When ScInF6 (Fm-3m) is calculated with GW (G0W0@HSE06), the calculated minimum direct energy gap is 10.63 eV. We ran GGA-PBEsol on Ga2Al3As5 (R3m) (remark: doubtful) and found that its relative permittivity εr (electronic contribution, averaged over directions) is 11.08, its directionally averaged lattice thermal conductivity κL at room temperature is 31.96 W/mK, its phonon thermal conductivity κph in the plane normal to c at room temperature is 36.54 W/mK, its phonon thermal conductivity along the c-axis at room temperature is 22.82 W/mK, its mean phonon thermal conductivity κph at room temperature, excluding phonon-isotope scattering is 32.25 W/mK and its orientationally averaged refractive index in the long-wavelength limit is 3.329. When CoNiZnSn (I-4m2) (in the CoNiZnGe lattice) is calculated with MVS, the N(E) within ~0.2 eV of EF is 0.520 states/eV per atom, the Fermi-surface average of vF is 4.819 10⁵ m/s and the largest single-site spin moment (m_max) is 0.000 Bohr magnetons. When Ba3Sc4O9 (R3) (in the Ba3Y4O9 lattice) is calculated with DD-r2SCANH+SOC, the calculated minimum direct energy gap is 5.875 eV. We ran HSE06 hybrid DFT on IrNiGe4 (P4/mmm) and found that its calculated energy band gap is 0.00 eV. When Ag2ZnSiSSe3 (Cm) (-1.6% biaxial strain in the (100) plane) is calculated with GGA-PBEsol, the calculated energy band gap is 0.54 eV. When YSeCl (F-43m) is calculated with GGA-PBEsol, the B0 is 66 GPa. We ran MACE-MPA-0 (machine-learned potential) on Y2In2AlN5 (R-3m) (remark: without LO-TO splitting) and found that its maximum zone-center phonon frequency (no LO-TO splitting) is 579 cm^-1. We ran optB86b-vdW on Mn2FeAl3 (P4/mmm) (strained +4.5% in shear between [001] and [110]) and found that its net spin moment is 0.69 Bohr magnetons per atom. We ran r2SCAN meta-GGA on IrPt2Fe (Pmmm) (remark: not the ground state; doubtful) and found that its volume is 14.5 Å^3/atom. When Cd2Mg2SSe3 (P3m1) is calculated with SevenNet-0 (machine-learned potential), the E_form is -0.95 eV per atom. We ran GGA-PBEsol on NbW3Al4 (Pm) and found that its B0 is 185 GPa.